Computed values

Ta$_4$V$_5$ (I4/mmm, no. 139) by r²SCAN -> lattice parameter along the a axis 9.453 Å, unit cell dimension c 3.116 Å, theoretical density 11.67 g cm⁻³, mean NN distance 2.638 Å
MgIn$_7$La$_4$Pt$_2$Li$_2$ (P1, no. 1), biaxially strained by -0.5% in the (001) plane by r²SCAN -> lattice parameter along the a axis 5.931 Å, unit-cell edge length b 8.790 Å, unit cell dimension c 8.830 Å, theoretical density 7.719 g cm⁻³, mean NN distance 2.876 Å, min. Li–1NN distance 2.763 Å
Y$_3$BiO$_7$ (Cmcm, no. 63) by r²SCAN -> lattice parameter along the a axis 7.524 Å, unit-cell edge length b 10.65 Å, unit cell dimension c 7.611 Å, theoretical density 6.403 g cm⁻³, mean NN distance 2.163 Å
LuCu$_2$Si (Cmcm, no. 63), biaxially strained by +1% in the (100) plane by r²SCAN -> lattice parameter along the a axis 3.899 Å, unit-cell edge length b 9.887 Å, unit cell dimension c 6.494 Å, theoretical density 8.760 g cm⁻³, mean NN distance 2.536 Å, min. Lu–1NN distance 2.830 Å